Within rev-vdW-DF2//r2SCAN+rVV10, the reaction Hf* + 4 F* + 2 Al(CH3)3(g) → Hf vacancy + HfF2(CH3)2(g) + 2 AlF(CH3)2(g) at a top Hf atom (originally bonded to 5 F and 1 O) on amorphous HfO2 with 6.7 F per nm² (1.19 nm² cell) (remark: r2SCAN+rVV10 missed its lab check on which materials etch; one patch of a glass that a learned potential made; the surface is metastable, as it has a lower form) is found to have a total reaction energy per atom removed of 3.77 eV. aqueous-phase B–O hydrolysis of the borosilicate glass model B(OH)2–OSi(OH)3 with H3O⁺ as the acid (1 M etchant, 3 more waters treated explicitly, associative channel) was studied in B3LYP-D4/C-PCM (remark: this method missed its lab check; probably too high, as the hydronium must stay beside the bond), where its Gibbs free energy increase at 25 °C between the two points that define the ωB97M-V barrier equals 69.4 kJ mol⁻¹. Within r2SCAN on r2SCAN+rVV10 geometries, a C atom (bonded to 3 H and C; C-C 1.53 Å) of intact adsorbed SiMe3(NEt2) on O(2×2)/Ru(0001) surface with hcp-site O at 1/4 ML coverage (adsorbate coverage of 0.99 per nm²) is found to have a ground-state q_Bader(C) of -0.02 e, a final-state Bader charge of C, including the core-hole charge of -1.11 e and a change in adsorbate Bader electron population from the ground state to the core-hole state (overestimates electron transfer) of 0.36. Interstitial O in zinc-blende GaP [F-43m] (neutral, 1e20 defects/cm³) was studied in PBEsol (partly with r2SCAN force constants) + T-matrix and Boltzmann transport (remark: the same calculation in r2SCAN missed its lab check; rough, as an atom is too loosely held to be harmonic), where its average phonon-defect scattering rate at 0.5 THz equals 0.11 ns⁻¹, its average phonon-defect scattering rate at 1 THz equals 0.29 ns⁻¹, its average phonon-defect scattering rate at 1.5 THz equals 1.2 ns⁻¹, its average phonon-defect scattering rate at 2 THz equals 12 ns⁻¹ and its average phonon-defect scattering rate at 3 THz equals 41 ns⁻¹. Within r2SCAN+rVV10, the reaction C8H18O3P* + H2 → OctPO3H2 + H* at a full inhibitor layer of octylphosphonic acid (bound by OctPO3H2 + OH* → PC8H18O3* + H2O; 0.7 per nm²) on methylated amorphous SiO2 with 2.8 × 10¹⁴ Si-CH3/cm² and 1.4 × 10¹⁴ OH/cm² (SiOCH model) (1.45 nm² surface unit cell) (remark: this method missed its lab check on layers' densities and losses; crowded by its periodic images; one patch of a glass that a learned potential made; the slab may have a lower form) is found to have a surface reaction barrier starting from the adsorbed state of 1.52 eV and an apparent activation energy relative to the separated reactants of 1.42 eV. Within ωB97M-V/C-PCM//B3LYP-D4, Si–O bond cleavage in Si(OSiH3)2F-OSiH3 (SiO2 cluster model) by OH⁻ and N(CH3)4⁺ in aqueous solution (3 more waters included explicitly, 1 mol dm⁻³ etchant with its components already associated, proceeds associatively) (remark: this method missed its lab check) is found to have a Gibbs free energy of activation ΔG‡ at 25 °C for the greatest climb from the reactants or any previously reached minimum of 50.5 kJ mol⁻¹ and a common logarithm of the transition-state theory (TST) rate per bond per second with 1 molar pre-associated etchant at 25 °C of 3.9. Within rev-vdW-DF2, H2O on Al/Ni-terminated NiAl(110) (remark: this method missed its lab check) is found to have an adsorption energy ΔE_ads (exothermic negative) of -0.55 eV. Within rev-vdW-DF2, the reaction cyclo[C(CHC)CHCHCHCH]* → cyclo[C(CHC)CCHCHCH]* + H* on Al-terminated RuAl(100) (remark: this method missed its lab check; the program warned about an electronic state) is found to have a forward activation barrier from the adsorbed reactant of 1.48 eV. the gas-phase ion-pair formation e⁻ + ScCl3(OMe2) → ScCl2(OMe2)⁺ + Cl⁻ + e⁻ was studied in B2GP-PLYP-D3(BJ)//ωB97X-D3(BJ) (remark: not checked against measurements), where its Eth (thermochemical, 0 K) equals 7.73 eV. gaseous NbI2 was studied in ωB97M-V//PBE0-D3(BJ), where its BS-doublet energy relative to the quartet state equals 48.2 kJ mol⁻¹. SrNi2Sb2 [#139] (r2SCAN-relaxed structure) was studied in LAK, where its areal ballistic conductance for transport normal to the (001) plane equals 0.557 ×10¹⁵ S/m², its areal ballistic conductance for transport normal to the (100) plane equals 0.495 ×10¹⁵ S/m², its areal ballistic conductance for transport normal to the (110) plane equals 0.485 ×10¹⁵ S/m², its areal ballistic conductance for transport normal to the (101) plane equals 0.514 ×10¹⁵ S/m² and its areal ballistic conductance for transport normal to the (111) plane equals 0.497 ×10¹⁵ S/m². An H atom (neighbours Ga at 1.58 Å (which has 3 O); nearest O at 2.54 and 2.59 Å) at an O vacancy holding two H (charge +1; as one H on metal and a hydroxyl; the missing O was bonded to 3 Ga; nearest metals Ga at 2.0 Å, Ga at 2.2 Å, Ga at 2.6 Å, Ga at 2.7 Å and Ga at 2.9 Å) in Ga2O3 with an amorphous structure was studied in r²SCAN (remark: a learned potential made the glass; this form is never the stable one in HSE06), where its site-projected s spin magnetisation (PAW sphere) equals 0.006 electrons. Ni(tmeda)Cl adsorbed on Si-terminated NiSi2(111) (tmeda: tetramethylethylenediamine) was studied in optB88-vdW//rev-vdW-DF2 (remark: the same calculation in rev-vdW-DF2 missed its lab check), where its formation energy w.r.t. Ni(s) + CH4(g) + NH3(g) + HCl(g) + H2(g) equals 2.81 eV. Si3Ge (P-4m2) at a substitutional Bi doping level of 1.5×10²¹/cm³ (12.5% of Ge positions) (chemically ordered alloy, periodic neutral impurities, r2SCAN lattice of the undoped host, spin-orbit coupling neglected) was studied in LAK on r2SCAN geometries (remark: not checked against measurements), where its n/ND equals 1. Within r2SCAN-D4//ωB97M-V, the gas-phase reaction CdH2 → Cd + H2 (remark: not checked against measurements) is found to have a HTS − H_reactants at 298 K, single step of 279.8 kJ mol⁻¹. Within ωB97M-V/C-PCM//B3LYP-D4, the aqueous cleavage of the Si-O bond of Si(OH)2-O in the ring Si(OH)2O(SiH2O)4 (a cluster model of SiO2) by OH⁻ (1 M etchant, 3 more waters treated explicitly, associative channel) (remark: this method missed its lab check) is found to have a Gibbs free energy of activation ΔG‡ at 25 °C for the greatest climb from the reactants or any previously reached minimum of 56.9 kJ mol⁻¹ and a log10 of the per-bond transition state theory rate in s⁻¹ at 25 °C in 1 M etchant of 2.8. Within PBE0-D3(BJ) on r2SCAN+rVV10 geometries, the reaction Si-O + NH3 → Si-NH2 + H-O of one molecule with one Si-O bond in amorphous-phase Al2SiO5 (attack at Si with 4 O nearest neighbors, breaking a typical 1.66 Å bond to O, which has 1 Si and 2 Al neighbors and bond angles of 106° and 116° with that bond) (remark: barely checked against measurements; a learned potential made the glass; other bonds change too; probably about 0.2 eV too low, to judge by coupled cluster on molecules; the search is unsure in glasses with a metal; the attacked bond doesn't fully break) is found to have a saddle-point energy (isolated molecule + pristine glass taken as zero) of 1.94 eV. A Ga atom (neighbours O at 1.83, 1.86 and 1.88 Å; nearest metal Ga at 3.12 Å; 1.86 Å from the defect) with the most spin in its sphere at an O vacancy (charge +1; the missing O was bonded to 3 Ga; nearest metals Ga at 1.9 Å, Ga at 2.1 Å, Ga at 2.4 Å, Ga at 2.8 Å and Zn at 3.1 Å) in amorphous Ga-Zn oxide (Ga:Zn = 2:1) was studied in r²SCAN (remark: a learned potential made the glass; this form is never the stable one in HSE06), where its site-projected s spin magnetisation (PAW sphere) equals 0.092 electrons, its p-electron spin moment of the atom within its PAW sphere equals 0.091 electrons and its spin-up minus spin-down d occupation in the atom's PAW sphere equals 0.009 electrons. Within r²SCAN, an W atom inserted into amorphous Pd80Si20 (relaxed from the largest voids, site-averaged) (remark: not checked against measurements; a learned potential made the glass) is found to have a formation energy in the W-rich limit (bulk W reference) of 1.59 eV and a transition-state solution energy for the easiest hop, relative to bulk tungsten of 2.63 eV. CH3C(CH2)NCH adsorbed on the (111) facet of CoSi2 with Si as the terminating layer was studied in r2SCAN+rVV10//rev-vdW-DF2 (remark: the same calculation in rev-vdW-DF2 missed its lab check), where its E_f [CH4(g)/NH3(g)/H2(g) reference] equals 4.60 eV. Within r2SCAN ΔSCF on r2SCAN+rVV10 geometries, a C atom (in C8H24N4Ta; bonded to 3 H and N; C-N 1.47 Å; one of 6 alike) of reacted Ta(NMe2)5 (split into C8H24N4Ta (on W) and C2H6N (on W)) on bare W(110) (coverage 0.88 per nm²) (remark: not checked against measurements; other products may be lower) is found to have a C 1s BE shift (adsorbate-free surface WF added, ref. C bonded to 3 H and N in PDMAT gas) of -0.34 eV, an initial-state part of the C 1s shift (relative to C bonded to 3 H and N in gaseous Ta(NMe2)5, after adding the adsorbate-free surface's work function) of 1.95 eV and a final-state (screening) part of the C 1s shift (relative to C bonded to 3 H and N in gaseous Ta(NMe2)5, after adding the adsorbate-free surface's work function) of -2.29 eV. interstitial B inside the layer in free-standing monolayer 2H-WS2 was studied in r2SCAN+rVV10 (remark: the same atoms are lower as another defect; not checked against measurements), where its E_form of the neutral defect relative to bulk α-B equals 4.25 eV. The carbon self-interstitial next to carbon-site phosphorus in 4H-carborundum [#186] (4H polytype, charge -1, C1 symmetry, local vibrational mode: the 2nd highest of 2) was studied in r²SCAN, where its fractional contribution to the mode kinetic energy from one C neighbor 1.47 Å from the defect's C equals 0.39, its mode kinetic energy fraction on the defect C equals 0.30, its mode KE fraction on one Si (1.70 Å from defect C) equals 0.09, its fraction of the mode's kinetic energy on a nearby C atom equals 0.08 and its tilt of the defect C atom's oscillation direction away from the c-axis equals 51 degrees. Within RPBE//rev-vdW-DF2, CH2NH_ads → CHNH_ads + H_ads on silicon-terminated TaSi2(10-12) (remark: not checked against measurements; the surface itself rearranges) is found to have a surface reaction energy ΔE, each adsorbate in its own cell of 0.24 eV. the dissociative attachment process e + NFBr → Br + NF⁻ in the gas phase was studied in PBE0-D3(BJ)//ωB97X-D3(BJ) (remark: not checked against measurements), where its Eth (thermochemical, 0 K) equals 1.45 eV. the gas-phase dissociative electron attachment e⁻ + i-C4H10 → iBu⁻ + H (parent molecule: isobutane) was studied in r2SCAN-D4//ωB97X-D3(BJ) (remark: not checked against measurements), where its Eth (thermochemical, 0 K) equals 4.17 eV. An O atom (bonded to 1 In, 1 Ga and 2 Zn; to 2 In, 1 Ga and 1 Zn without the defect; 2.69 Å from the defect) at interstitial H (charge -1; as a hydroxyl; nearest metals Zn at 2.4 Å, Ga at 2.7 Å, In at 2.8 Å, In at 2.9 Å and Zn at 3.3 Å) in InGaZnO4 with an amorphous structure was studied in LAK on r2SCAN geometries (remark: such values missed their lab check; a learned potential made the glass; metals trap two of the electrons, and in HSE06 such forms are almost never as stable as charge +1; includes a lasting rearrangement of the glass), where its NQCC C_Q for ¹⁷O equals -2.89 MHz. a single Cu adatom on the Cu_0.75Zn_0.25 surface alloy on Cu(100) (alloyed in the top layer only) was studied in r2SCAN+rVV10 (remark: the added element's arrangement is assumed), where its shortest adatom–Cu bond length at the saddle point of the hop with the lowest activation energy equals 2.28 angstrom, its Δz from the clean surface's topmost atom, at the saddle point of the hop with the lowest activation energy equals 1.83 angstrom, its net Bader charge at the saddle point of the lowest-energy hopping path equals -0.04 e and its magnitude of the adatom's Hirshfeld spin moment at the transition state of the lowest-barrier hop equals 0.00 μB. Within optB86b-vdW on r2SCAN geometries, nickel-site lithium in nickel monosilicide [#62] (rich conditions defined by equilibrium with the elemental solids or by vacancy formation energies falling to zero, other intermetallic or compound phases disregarded) (remark: not checked against measurements) is found to have a heat of solution of bulk lithium at the Ni-rich limit of 1.62 eV and a heat of solution of bulk lithium at the Si-rich limit of 0.64 eV. Silicon-site tantalum in beta-trisilicon tetranitride (lowest-energy configuration for each charge state) was studied in DD-r2SCAN (remark: not checked against measurements), where its lowest principal value of the force dipole tensor at defect charge q = +1, Fermi level at the top of the valence band (positive when it dilates the crystal) equals 10.9 eV, its intermediate principal value of the elastic dipole tensor (positive = expansive) for charge state +1, Fermi level at the VBM equals 16.7 eV and its elastic dipole tensor, max. principal value (q = +1, EF at VBM, > 0 for expansion) equals 19.0 eV. Within GGA-PBEsol, the band of the skeletal bend at CH bonded to two C and Hf (mixed with the skeletal bend at Hf bonded to five C, two N and Si; bend of CH bonded to two C and Hf; 2 modes per cell) at the reacting site after the step Si-H* + HfCp(NMe2)3 → Si-Hf(C5H5)(NMe2)2* + HNMe2 on Si(100)-(2×1):H with one H bonded to each Si of every dimer (1.2 nm² supercell) (remark: the product may have lower forms) is found to have a harmonic freq. (intensity-weighted avg.) of 827 1/cm. Within r²SCAN, H at the coincidence interface of Al(111) with Al2-terminated α-Al2O3(0001) (one solute per 0.83 nm² of interface, lattice-matched at 3:1 surface cells with a 30° twist, mismatch strain of 2.8% and 2.8% taken up by Al2O3) (remark: not checked against measurements; an idealized interface, with no sites tried inside the Al2O3; the interface's composition is only metastable; the fracture surfaces are metastable; may not be fully relaxed; the host has moments that may be an artifact; the conductor would break within itself first) is found to have a free surface segregation energy, bulk Al interstitial site → Al fracture surface (negative when surface-bound) of -0.57 eV.